Calculated properties

Task: estimate the r²SCAN+rVV10 result for NbPdPt intermetallic (space group I4mm).
Answer: heat of formation -0.6 eV/atom

Task: estimate the r²SCAN result for SrIn2O4 (strontium indium oxide) (space group Ama2).
Answer: heat of formation -2.0 eV/atom

Task: estimate the r²SCAN result for VMo2NbC4 (vanadium molybdenum niobium carbide) (space group Cmmm).
Answer: heat of formation -0.3 eV/atom

Task: estimate the r²SCAN+SOC result for Cu2HgPbSSe3 (space group Cm).
Answer: heat of formation -0.3 eV/atom

Task: estimate the HSE result for La4NAsSb2 (space group P2/m).
Answer: heat of formation -1.3 eV/atom

Task: estimate the HSE result for Ta2WTi (space group Fm-3m).
Answer: heat of formation 0.0 eV/atom

Q: What does GGA-PBEsol give for LaTiNiAs2 (lanthanum titanium nickel arsenide) (space group I-4m2)?
A: The heat of formation is -1.0 eV/atom.

Q: What does r²SCAN+rVV10 give for Bi2Br4ICl (space group Cm)?
A: The heat of formation is -1.0 eV/atom.

Q: What does SevenNet-l3i5 (machine-learned potential) give for K6O2S (space group P-31m)?
A: The heat of formation is -1.0 eV/atom.

Q: What does LDA give for Ru4Al3Sn (space group Im-3m) (remark: doubtful: it includes the strain energy of another functional's geometry)?
A: The heat of formation is -0.5 eV/atom.

Q: What does N12 give for LuAgSSe (space group R-3m)?
A: The heat of formation is -1.1 eV/atom.

Task: estimate the r²SCAN result for AgPdP (space group F-43m).
Answer: heat of formation -0.1 eV/atom

Task: estimate the LDA result for half-Heusler TiPtSn (space group F-43m).
Answer: heat of formation -0.9 eV/atom

Q: What does MACE-MPA-0 (machine-learned potential) give for HfRu2Si2 (space group I4/mmm)?
A: The heat of formation is -0.7 eV/atom.

Task: estimate the r²SCAN result for Pt4ZnGe2 (platinum zinc germanide) (space group P4/mmm).
Answer: heat of formation -0.3 eV/atom

Task: estimate the TPSS result for Pb4SnSe3Te2 (space group R3m) (remark: doubtful: it includes the strain energy of another functional's geometry).
Answer: heat of formation -0.5 eV/atom

Q: What does AM05 give for In3GaAs2Bi2 (space group Pmm2) (remark: doubtful: it includes the strain energy of another functional's geometry)?
A: The heat of formation is 0.0 eV/atom.

Q: What does TPSS give for Ag2SnSTe2 (space group Cmc21) (remark: doubtful: it includes the strain energy of another functional's geometry)?
A: The heat of formation is -0.1 eV/atom.

Task: estimate the PET-OMat-S (machine-learned potential) result for Ag4Zn2InGa intermetallic (space group Cmmm).
Answer: heat of formation 0.0 eV/atom

Q: What does r²SCAN give for Pb4S3Se3Te2 (space group P3m1) (remark: doubtful: it includes the strain energy of another functional's geometry)?
A: The heat of formation is -0.1 eV/atom.

Task: estimate the PET-MAD-S 1.6+D3(BJ) (machine-learned potential) result for RbAuS2 (rubidium gold sulfide) (space group P4/mbm).
Answer: heat of formation -0.8 eV/atom

Task: estimate the r²SCAN+rVV10 result for Ge5Si3C6 (space group Cm) (remark: doubtful: it includes the strain energy of another functional's geometry).
Answer: heat of formation 0.4 eV/atom

Task: estimate the r²SCAN result for Sr3BaS4 (strontium barium sulfide) (space group Pm-3m).
Answer: heat of formation -2.4 eV/atom

Task: estimate the vdW-DF2 result for Cs2V2Br5Cl (space group Amm2) (remark: not the ground state).
Answer: heat of formation -1.6 eV/atom